According to HSE06-D3(BJ)//r2SCAN+rVV10, the reaction N-H* + Hf(NMe2)4 → N-Hf(NMe2)3* + HNMe2 (Hf(NMe2)4 = tetrakis(dimethylamido)hafnium) at a full inhibitor layer of butyltrihydroxysilane (bound by Si(nBu)(OH)3 + NH2* → SiC4H11O3* + NH3; 3.4 per nm²) on amorphous Si₃N₄ surface with 4.3 NH₂ nm⁻² and 4.3 NH nm⁻² (1.16 nm² cell) (remark: not checked against measurements; from a constrained structure, not a true saddle; its edge-sharing tetrahedra may be unusually reactive; one patch of a glass that a learned potential made; the slab has a lower form) has an ETS relative to the separated reactants of 6.38 eV, an activation energy from the adsorbed state of 7.16 eV and an inhibitor-induced shift in transition-state energy (inhibited minus uninhibited surface, each at its best site) of 7.31 eV. At the rev-vdW-DF2//r2SCAN+rVV10 level, the reaction O-H* + Ru(EtCp)(dmpd) → O-Ru(EtCp)* + Hdmpd (Ru(EtCp)(dmpd) = (2,4-dimethylpentadienyl)(ethylcyclopentadienyl)ruthenium) at a full inhibitor layer of bis(dimethylamino)dimethylsilane (bound by SiMe2(NMe2)2 + H* → SiC4H12N* + C2H7N; 2.1 per nm²), less one molecule per cell, on amorphous SiO₂ surface with an OH density of 4.1 nm⁻² (1.45 nm² cell) (remark: not checked against measurements; from a constrained structure, not a true saddle; one patch of a glass that a learned potential made; the reference layer relaxed to a lower form; the slab has a lower form) shows an ETS relative to the separated reactants of 0.43 eV, an activation energy from the adsorbed state of 1.23 eV and an inhibitor-induced shift in transition-state energy (inhibited minus uninhibited surface, each at its best site) of 0.93 eV. According to PBE0-D3(BJ) on r2SCAN+rVV10 geometries, the reaction Hf-O + H2 → Hf-H + H-O of one molecule with one Hf-O bond in amorphous phase of HfO₂ (mean over 3 typical bonds) (remark: barely checked against measurements; a learned potential made the glass; probably about 0.2 eV too low, to judge by coupled cluster on molecules; the search is unsure in glasses with a metal; at some sites the attacked bond doesn't fully break; at some sites a higher saddle may lie on the way) has an ETS (vs. free gas + empty glass) of 2.11 eV. At the rev-vdW-DF2 on r2SCAN+rVV10 geometries level, the reaction Si-C + HBr → Si-Br + H-C of one molecule with one Si-C bond in hydrogenated amorphous silicon carbon nitride (SiCN:H) with 39 at.% H (model composition Si₃₆N₂₂C₂₈H₅₄) (at one 1.87 Å bond picked as typical, with the attacked Si bonded to 1 N and 3 C, and the leaving C to 2 H and 2 Si at angles of 105°, 113° and 117° to the bond) (remark: barely checked against measurements; the glass is a bond-switching model; other bonds change too; probably about 0.2 eV too low, to judge by coupled cluster on molecules; the highest of 2 saddles) shows an ETS (vs. free gas + empty glass) of 1.89 eV and a ΔE‡ relative to the molecule's lowest minimum beside the bond of 2.33 eV. At the optB88-vdW//r2SCAN+rVV10 level, the reaction TiCl4 → TiCl4* (between the inhibitors) at a full inhibitor layer of butanethiol (bound by BuSH → C4H9S* + ½ H2; 5.7 per nm²), less one molecule per cell, on bare Ru(0001) (1.57 nm² cell) (remark: not checked against measurements; the inhibitors move aside, over an unknown barrier; the top may be a constrained point on the way into the layer) shows an ETS relative to the separated reactants of -0.36 eV. At the rev-vdW-DF2 on r2SCAN+rVV10 geometries level, the reaction Si-C + HF → Si-F + H-C of one molecule with one Si-C bond in hydrogenated amorphous SiC with 42 atomic percent hydrogen (simulated as Si₄₀C₄₄H₆₀) (at one 1.9 Å bond picked for a low transition state, with the attacked Si bonded to 4 C, and the leaving C to 4 Si at angles of 84°, 104° and 136° to the bond) (remark: barely checked against measurements; the glass is a bond-switching model; probably about 0.2 eV too low, to judge by coupled cluster on molecules) shows an ETS (vs. free gas + empty glass) of 0.54 eV and a ΔE‡ relative to the molecule's lowest minimum beside the bond of 0.97 eV. According to r2SCAN+rVV10, the reaction HfCl4 → HfCl4* (between the inhibitors) at a full inhibitor layer of trimethoxy(propyl)silane (bound by Si(nPr)(OMe)3 → SiC5H13O2* + CH2O* + ½ H2; 2.0 per nm²), less one molecule per cell, on bare molybdenum(110) (1.54 nm² cell) (remark: not checked against measurements; the top may be a constrained point on the way into the layer) has an ETS relative to the separated reactants of -0.88 eV and an activation energy from the adsorbed state of 1.90 eV. According to optB88-vdW//r2SCAN+rVV10, the reaction [CHO2]* + Hf(NMe2)4 → NMe2* + [CHO2]Hf(NMe2)3* (Hf(NMe2)4 = tetrakis(dimethylamido)hafnium) at a full inhibitor layer of HCOOH (bound by HCOOH → CHO2* + ½ H2; 7.4 per nm²), less one molecule per cell, on bare tungsten(110) (1.48 nm² cell) (remark: not checked against measurements; an unconfirmed saddle) has an ETS relative to the separated reactants of 1.01 eV and an activation energy from the adsorbed state of 2.07 eV. At the rev-vdW-DF2//r2SCAN+rVV10 level, the reaction MoCl5 → MoCl4* + Cl* at a full inhibitor layer of aniline (bound by aniline + OH* → C6H6N* + H2O; 2.7 per nm²) on amorphous MoO3 with 4.1 OH per nm² (a model of molybdenum's native oxide) (1.46 nm² cell) (remark: not checked against measurements; a structure isn't fully relaxed; from a constrained structure, not a true saddle; one patch of a glass that a learned potential made) shows an ETS relative to the separated reactants of -0.70 eV, an activation energy from the adsorbed state of 0.33 eV and an inhibitor-induced shift in transition-state energy (inhibited minus uninhibited surface, each at its best site) of 0.04 eV. According to rev-vdW-DF2//r2SCAN+rVV10, the reaction O-H* + HfCl4 → O-HfCl3* + HCl at a full inhibitor layer of acetic acid (bound by AcOH + OH* → C2H3O2* + H2O; 4.1 per nm²), less one molecule per cell, on amorphous TiO₂ surface with an OH density of 4.1 nm⁻² (1.46 nm² cell) (remark: not checked against measurements; one patch of a glass that a learned potential made) has an ETS relative to the separated reactants of -0.52 eV, an activation energy from the adsorbed state of 0.49 eV, an inhibitor-induced shift in transition-state energy (inhibited minus uninhibited surface, each at its best site) of 0.66 eV, an E(adsorbed products) − E(separated reactants) of -0.68 eV and a ΔE, separated reactants → separated products of -0.37 eV. According to r2SCAN+rVV10, the reaction Ru(tmm)(CO)3 → Ru(CO)3* + tmm* (Ru(tmm)(CO)3 = tricarbonyl(trimethylenemethane)ruthenium) at a full inhibitor layer of 1-octanethiol (bound by OctSH → C8H17S* + ½ H2; 6.1 per nm²), less one molecule per cell, on bare copper(111) (1.48 nm² cell) (remark: not checked against measurements; from a constrained structure, not a true saddle; the inhibitors move aside, over an unknown barrier) has an ETS relative to the separated reactants of 2.80 eV, an activation energy from the adsorbed state of 3.38 eV and an inhibitor-induced shift in transition-state energy (inhibited minus uninhibited surface, each at its best site) of 3.33 eV. At the rev-vdW-DF2//r2SCAN+rVV10 level, the reaction [C2H6N]* + Ru(PhEt)(Et-chd) → [C2H6N]Ru(PhEt)* + Et-chd (Ru(PhEt)(Et-chd) = (1-ethyl-1,4-cyclohexadiene)(ethylbenzene)ruthenium) at a full inhibitor layer of bis(dimethylamino)dimethylsilane (bound by SiMe2(NMe2)2 → SiC4H12N* + C2H6N*; 1.1 per nm²) on TiN (100), bare (1.78 nm² cell) (remark: not checked against measurements; from a constrained structure, not a true saddle) shows an ETS relative to the separated reactants of 2.46 eV.